crystal & case & method & remark & result \\
\hline
formation of [MoO2F2(H2O)2] and H2O from [MoO2F(OH)(H2O)2] and HF in aqueous solution & - & PBE0-D3(BJ)/SMD//B3LYP-D4 with 12 explicit outer waters & not checked against measurements, and ωB97M-V/SMD's mean absolute error on binding constants is 1.8 log units & common logarithm of the reaction equilibrium constant at 25 °C 0.5 \\
binding of neutral C4H6O6 to [WO2(OH)2(H2O)2] in water yielding [WO(C4H4O6)(OH)2(H2O)] and 2 H2O & ligand, in any protonation state: L-tartrate & ωB97M-V/SMD//B3LYP-D4 with 12 explicit outer waters plus a DLPNO-CCSD(T) correction found without them & not checked against measurements, and ωB97M-V/SMD's mean absolute error on binding constants is 1.8 log units & common logarithm of the reaction equilibrium constant at 25 °C 0.9 \\
aqueous ligand substitution [GeF(OH)4]⁻ + HF → [GeF2(OH)3]⁻ + H2O & - & ωB97M-V/SMD//B3LYP-D4 with 12 explicit outer waters & not checked against measurements, and ωB97M-V/SMD's mean absolute error on binding constants is 1.8 log units & common logarithm of the reaction equilibrium constant at 25 °C 5.2; ΔrG⦵(25 °C) -29.5 kJ/mol \\
ligand exchange between [Ge(HO2)(OH)5]²⁻ and H2O2 in water (yielding [Ge(HO2)2(OH)4]²⁻ + H2O) & ligand, in any protonation state: peroxide & DLPNO-CCSD(T)/CBS//B3LYP-D4 plus ωB97M-V/SMD solvation with no outer waters & not checked against measurements, and ωB97M-V/SMD's mean absolute error on binding constants is 8.1 log units & common logarithm of the reaction equilibrium constant at 25 °C 3.8 \\